Simulation summary

Compound & Space group & Case & Functional & Net magnetic moment [μB/atom] & experiment \\
\hline
rhombohedral BiFeO3 & R3c & +2% uniaxial strain along [0001] & SCAN & 0.00 & BiFeO3 (perovskite): saturation moment per atom = 0.01 μB (in a saturating field, 5 K, weak ferromagnetism of canted antiferromagnet, epitaxial film, SQUID magnetometry) \\
CuMnO$_2$ & P$\bar{1}$, triclinic & - & DFT (PBE) & 0.00 & - \\